Computed values

compound	space group	case	measured	method	remark	formation energy from the elements [eV per atom]
hexagonal Co$_3$CuHf$_2$	P6$_3$/mmc	-	-	hybrid DFT (HSE06)	doubtful: it includes the strain energy of another functional's geometry	-0.20
cubic RhZnTe	F$\bar{4}$3m	-	-	WC	-	-0.28
tetragonal Ca$_2$LiGe$_3$Al$_4$	P$\bar{4}$m2	-	-	DFT-PBEsol	-	-0.28
trigonal Ga$_3$As$_2$Sb	P31m	-	-	SOGGA11	doubtful: it includes the strain energy of another functional's geometry	-0.15
ScO2	I41/amd	-	-	vdW-DF2	-	-2.93
Na2TlPS4	I-42m	-	-	optPBE-vdW	-	-0.86
GaVO4	C2/m	-	-	DFT-PBEsol	-	-2.19
orthorhombic Sn$_3$MgSe$_3$Te	Pmm2	-	-	DFT (r2SCAN)	-	-0.56
rhombohedral TlKCl$_2$	R$\bar{3}$m	-	-	RPA@r2SCAN	-	-1.69
monoclinic Cu$_4$Ag$_3$Ni	P2/m	-	-	SevenNet-0 (machine-learned potential)	-	0.15
half-Heusler BiNiEr	-	-	-	DFT (r2SCAN)	-	-0.75
hexagonal CdSe	-	-	formation enthalpy = -143.1 kJ/mol (α, 298.15 K, selected value from second and third law evaluations, vapour pressure and EMF)	HSE06+D3(BJ)	-	-0.69
TiZnPb2	P4/mmm	-	-	hybrid DFT (HSE06)	-	0.17
orthorhombic IrMo$_3$Ta$_4$	Pmmm	-	-	DFT (r2SCAN)	-	-0.36
monoclinic ordered NbSe$_{0.75}$S$_{1.25}$	Cm	ordering with Cm symmetry, 50% of pairs unlike	-	r2SCAN+D3(BJ)	-	-1.14
hexagonal PdCu$_3$Co$_{12}$	P$\bar{6}$m2	-	-	DFT-PBEsol	-	0.06
pseudobrookite TiSc$_2$O$_5$	-	-	-	SCAN	doubtful: it includes the strain energy of another functional's geometry	-3.74
orthorhombic Cu$_2$SiS$_2$Se	Imm2	-	-	hybrid DFT (HSE06)	doubtful: it includes the strain energy of another functional's geometry	-0.52
NaMgScI6	P312	-	-	SevenNet-l3i5+D3(BJ) (machine-learned potential)	-	-1.46
orthorhombic SnCuNi$_2$	Pmmn	-	-	DFT-PBEsol	-	-0.19
orthorhombic AuZrSb	Pnma	-	-	DFT (r2SCAN)	-	-0.48
cubic W$_5$V$_3$	Im$\bar{3}$m	-	-	DFT (r2SCAN)	-	-0.09
monoclinic Cr$_3$TiC$_2$N$_2$	C2/m	-	-	r2SCAN+rVV10	doubtful: it includes the strain energy of another functional's geometry	-0.50
monoclinic Al$_2$Hf$_6$PN	C2/m	-	-	PET-OMat-S (machine-learned potential)	-	-0.80